r²SCAN+rVV10 predicts that antipolar Pbca-HfO2 with 6.25% of the host cations replaced by gadolinium and 1.56% of the oxygen sites left vacant to compensate (εxx = εyy = -1% referred to the polar phase's (001) plane, this phase's own lowest-energy orientation, one SQS realization, Hf30Gd2O63) has a CN_eff(Gd) of 6.9, a mean bond distance of Gd to its bonded neighbours of 2.308 angstrom, a CN_eff(Hf) of 6.7, a mean bond distance of Hf to its bonded neighbours of 2.121 angstrom, a CN_eff(O) of 3.4 and a mean bond distance of O to its bonded neighbours of 2.126 angstrom.